Simulation summary

- β-Si3N4(0001) with 6.0 NH2/nm² and 6.0 NH/nm², band of the symmetric N-H stretch of weakly hydrogen-bonded NH2 bonded to Hf and Si (one mode per cell) at the reacting site after the step N-H* + HfCl4 → N-HfCl3* + HCl, 1.5 nm² surface cell: r2SCAN+rVV10 (remark: such values missed their lab check in r2SCAN+rVV10; the product may have lower forms) ω_harm 3458 cm^-1, ν̃_harm with H replaced by ²H 2501 cm^-1
- hydroxylated monoclinic HfO2(-111) slab carrying 2.3 bridging and 2.3 terminal OH groups per square nanometer, band of the antisymmetric Mo-F stretch of F bonded to Mo (mixed with the Mo-O stretch of OH bonded to Hf and Mo; one mode per cell) at the reacting site after the step O-MoF5* + H2O → O-MoF4(OH)* + HF (earlier: MoF6 binds at O-H and loses F as HF), 1.3 nm² surface cell: r2SCAN+rVV10 (remark: such values missed their lab check in r2SCAN+rVV10; other bonds also changed, which the equation doesn't show; the product may have lower forms) ω_harm 629 cm^-1, ν̃_harm with H replaced by ²H 626 cm^-1
- amorphous SiO2 with 4.1 OH per nm², band of the Si-O stretch of O bonded to Hf and Si (the lower in wavenumber of 2 such; one mode per cell) at the reacting site after the step (O)2Hf(NEtMe)2* + H2O → (O)2Hf(NEtMe)(OH)* + HNEtMe (earlier: Hf(NEtMe)4 binds at O-H and loses NEtMe as HNEtMe, then the grafted group loses NEtMe as HNEtMe to another O-H), 1.5 nm² cell: r2SCAN+rVV10 (remark: such values missed their lab check in r2SCAN+rVV10; one small patch, and a learned potential made the glass; the product may have lower forms) ω_harm 989 cm^-1, ν̃_harm with H replaced by ²H 987 cm^-1
- cubic Y2O3 in #206, Ca_Y–Si_Y complex, charge 0, C1 symmetry, local vibrational mode: the 3rd highest of 4, mainly a stretch of O-Si: PBEsol at r2SCAN's lattice (remark: its lab check passed, but had no case like this) harmonic vibrational wavenumber 728 cm^-1
- hexagonal GaN, In_Ga–Si_Ga complex, charge +1, C1 symmetry, local vibrational mode: the 3rd highest of 7, mainly a stretch of N-Si: RPBE at r2SCAN's lattice (remark: may lie within the host's longitudinal optical band) harmonic vibrational wavenumber 770 cm^-1
- zinc-blende AlAs in #216, C_As–H_i complex, charge -2, C2v symmetry, local vibrational mode: the 7th highest of 14, mostly of atoms other than the defect's H and C: r²SCAN (remark: may lie within the host's longitudinal optical band) harmonic vibrational wavenumber 423 cm^-1
- pristine Ru(0001), band of the rock of CH3 bonded to N (mixed with the antisymmetric N-C stretch of CH3 bonded to N; the 2nd highest in wavenumber of 4 such; 10 modes per cell) at the reacting site after the step Hf(NMe2)4 → Hf(NMe2)3* + NMe2*, 1.0 nm² surface cell: rev-vdW-DF2 (remark: such values missed their lab check in r2SCAN+rVV10; the product may have lower forms) intensity-weighted ⟨ν̃_harm⟩ 1057 cm^-1
- Si(001)-2×1 surface without adsorbates, gain peak (mostly the Si-H stretch of SiH bonded to Ge and two Si) in the infrared difference spectrum (after less before, reacting groups only, field normal to the surface, 20 cm-1 line width) of the step SiHCl3(g) → SiCl3* + H* (at the two atoms of one dimer (bare Si and bare Ge)), 2.4 nm² surface cell: r2SCAN+rVV10 (remark: the product may have lower forms) ω_harm 2170 cm^-1
- Ge(001)-2×1 surface without adsorbates, band of the Si-H stretch of SiH2 bonded to C and Ge (2 modes per cell) at the reacting site after the step SiH3CH3(g) → SiH2CH3* + H* (at the two atoms of one dimer (bare Ge and bare Ge)), 2.6 nm² surface cell: rev-vdW-DF2 (remark: the product may have lower forms) intensity-weighted ⟨ν̃_harm⟩ 2111 cm^-1
- baddeleyite (ZrO2), C_O–N_O complex, charge +1, at a 3-fold site of O, C1 symmetry, local vibrational mode: the only one, mainly a stretch of N-C: RPBE at r2SCAN's lattice (remark: its lab check passed, but had no case like this) harmonic vibrational wavenumber 1478 cm^-1
- CuAu-I ordered InGaAs2 in #115, Si_In–V_In complex, In and Ga in alternate (001) planes (the real alloy is mostly random), charge -2, Cs symmetry, local vibrational mode: the highest of 3: r²SCAN harmonic vibrational wavenumber 360 cm^-1, harmonic wavenumber for a supercell of 64 lattice sites with single-k-point sampling 370 cm^-1, harmonic frequency with the defect's ²⁸Si replaced by ³⁰Si 350 cm^-1
- 4H-SiC in #186, As_Si–C_i complex, 4H polytype, charge -1, C1 symmetry, local vibrational mode: the 2nd highest of 2: HSE06 at r2SCAN's lattice harmonic vibrational wavenumber 1026 cm^-1
- OH-terminated α-Al2O3(0001) with 15.3 bridging OH nm⁻², band of the Al-O stretch of OH bonded to two Al and Ru (2 modes per cell) at the reacting site after the step O-H* + Ru(EtCp)2 → O-Ru(EtCp)* + EtCpH, 1.4 nm² surface cell: GGA-PBEsol (remark: such values missed their lab check in r2SCAN+rVV10; the product may have lower forms; less sure, as it couples to atoms that were held) intensity-weighted ⟨ν̃_harm⟩ 637 cm^-1
- otherwise clean Si0.75Ge0.25(001)-2×1, band of the bend of SiH bonded to three Si (2 modes per cell) at the reacting site before the step Cl* + H* → HCl(g) (at neighbouring atoms of two dimers in one row (Si-Cl and Si-H)), 2.4 nm² cell: GGA-PBEsol intensity-weighted ⟨ν̃_harm⟩ 577 cm^-1
- amorphous InGaZnO4 surface with 6.9 OH groups per nm², band of the antisymmetric Ga-C stretch of CH3 bonded to Ga (one mode per cell) at the reacting site before the step O-GaMe2* + H2O → O-GaMe(OH)* + CH4 (earlier: GaMe3 binds at O-H and loses Me as CH4), 1.2 nm² surface cell: rev-vdW-DF2 (remark: such values missed their lab check in r2SCAN+rVV10; one small patch, and a learned potential made the glass) ω_harm 579 cm^-1
- Ir(111), with a quarter layer of O in fcc hollows (2×2), band of the C-H stretch of CH bonded to two C and Pt (3 modes per cell) at the reacting site after the step Pt(MeCp)Me3 → C9H15Pt* + H* (Pt(MeCp)Me3 dissociates at a C-H bond of the ring's methyl), 1.0 nm² cell: rev-vdW-DF2 (remark: such values missed their lab check in r2SCAN+rVV10; the product may have lower forms) intensity-weighted ⟨ν̃_harm⟩ 3138 cm^-1